Calculated properties

Calculations on RhCoAl2 in Pm-3m with WC yield a magnetic moment per atom of 0.04 μ_B/atom.

With GGA-PBEsol, we obtain for Ca2SbI in P3m1 (on the lattice of Ca2BiI) a static k value of 10.1.